Calculated properties

At the r²SCAN level, LaNi$_{4}$B (P6/mmm, #191) shows a V$_{zz}$ at the B nucleus of -0.39 ×10²¹ V/m², an asymmetry parameter of the electric field gradient at B of 0.00, a magnitude of C$_{Q}$(B) of 0.385 MHz and a frequency of the uppermost B NQR line of 0.192 MHz.
At the r²SCAN level, FeCo$_{5}$Zn$_{2}$B$_{2}$ (P4/mbm, #127) shows a V$_{zz}$ at the Fe nucleus of -2.52 ×10²¹ V/m², an asymmetry parameter of the electric field gradient at Fe of 0.92, a V$_{zz}$ at the Zn nucleus of -0.88 ×10²¹ V/m², an asymmetry parameter of the electric field gradient at Zn of 0.59, a magnitude of C$_{Q}$(Zn) of 2.58 MHz and a frequency of the uppermost Zn NQR line of 0.732 MHz.
According to r²SCAN, Sc2HfInC (P4/mmm) has a V$_{zz}$ at the C nucleus of -0.51 ×10²¹ V/m² and an asymmetry parameter of the electric field gradient at C of 0.00.
According to r²SCAN, the terbium copper tin selenide Tb₃CuSnSe₇ (P6₃, no. 173) has a V$_{zz}$ at the Cu nucleus of 8.15 ×10²¹ V/m², an asymmetry parameter of the electric field gradient at Cu of 0.00, a magnitude of C$_{Q}$(Cu) of 43.4 MHz, a frequency of the uppermost Cu NQR line of 21.7 MHz, a V$_{zz}$ at the Sn nucleus of -2.01 ×10²¹ V/m² and an asymmetry parameter of the electric field gradient at Sn of 0.00.
At the r2SCAN+rVV10 level, At2Cl (C2) shows a V$_{zz}$ at the Cl nucleus of -18.1 ×10²¹ V/m², an asymmetry parameter of the electric field gradient at Cl of 0.94, a magnitude of C$_{Q}$(Cl) of 35.8 MHz and a frequency of the uppermost Cl NQR line of 20.4 MHz.
According to r²SCAN, Au$_{5}$Zn (Cmmm, #65) has a V$_{zz}$ at the Zn nucleus of 1.11 ×10²¹ V/m², an asymmetry parameter of the electric field gradient at Zn of 0.24, a magnitude of C$_{Q}$(Zn) of 3.26 MHz and a frequency of the uppermost Zn NQR line of 0.968 MHz.
At the r²SCAN level, Sc$_{2}$Pd$_{2}$Ga$_{3}$Ge (Cm, #8) shows a V$_{zz}$ at the Ge nucleus of 4.60 ×10²¹ V/m², an asymmetry parameter of the electric field gradient at Ge of 0.58, a magnitude of C$_{Q}$(Ge) of 21.8 MHz and a frequency of the uppermost Ge NQR line of 3.53 MHz.
At the r2SCAN+rVV10 level, KTl$_{3}$Pu$_{2}$Se$_{6}$ (C2/m, #12) shows a V$_{zz}$ at the K nucleus of 1.52 ×10²¹ V/m², an asymmetry parameter of the electric field gradient at K of 0.94, a magnitude of C$_{Q}$(K) of 2.22 MHz and a frequency of the uppermost K NQR line of 1.26 MHz.